Q: What does r2SCAN give for a neutral zirconium monovacancy in GaCoZr (P-62m)?
A: The ΔM_tot per vacancy is 0.11 μ_B.

Task: estimate the r2SCAN result for a neutral sulfur monovacancy in Na2GeS3 (P2_1/c).
Answer: ΔM_tot per vacancy 0.00 μ_B

Q: What does r2SCAN give for a neutral copper monovacancy in Cu3GeS4 (I-42m)?
A: The ΔM_tot per vacancy is 0.00 μ_B.

Task: estimate the r2SCAN result for a neutral O vacancy in Dy2Sn2O7 (Fd-3m) (remark: 4f moments left out).
Answer: ΔM_tot per vacancy 0.00 μ_B

Q: What does r2SCAN give for a neutral silver monovacancy in ordered AgIn0.5Ga0.5Te2 (I-4)?
A: The ΔM_tot per vacancy is 0.00 μ_B.

Task: estimate the r2SCAN result for a neutral S vacancy in Cu2GaBS4 (I-4).
Answer: ΔM_tot per vacancy 0.00 μ_B

Q: What does r2SCAN give for a neutral O vacancy in Bi2Ti4O11 (C2/m)?
A: The ΔM_tot per vacancy is 0.00 μ_B.

Q: What does r2SCAN give for a neutral manganese monovacancy in Al10Mn3 (P6_3/mmc)?
A: The ΔM_tot per vacancy is 2.76 μ_B.

Q: What does r2SCAN+rVV10 give for a neutral Te vacancy in YSb3Te6 (P21/m)?
A: The ΔM_tot per vacancy is 0.00 μ_B.

Q: What does r2SCAN+rVV10 give for a neutral tellurium monovacancy in michenerite (PdBiTe)?
A: The ΔM_tot per vacancy is 0.00 μ_B.

Q: What does r2SCAN give for a neutral lanthanum monovacancy in La2Ba2Se5 (Pnma)?
A: The ΔM_tot per vacancy is 1 μ_B.

Q: What does r2SCAN give for a neutral tellurium monovacancy in SbSiTe3 (R-3)?
A: The ΔM_tot per vacancy is 0.00 μ_B.

Task: estimate the r2SCAN+U result for a neutral nickel monovacancy in murdochite-type MnNi6O8.
Answer: ΔM_tot per vacancy 0.00 μ_B

Q: What does r2SCAN give for a neutral Ag vacancy in Ag6GeO4(SO4) (I41/amd)?
A: The ΔM_tot per vacancy is 0.00 μ_B.

Task: estimate the r2SCAN result for a neutral carbon monovacancy in V2CAs MAX phase.
Answer: ΔM_tot per vacancy 0.00 μ_B

Q: What does r2SCAN give for a neutral Cu vacancy in CuHg2InS4 (Pmn21)?
A: The ΔM_tot per vacancy is 0.00 μ_B.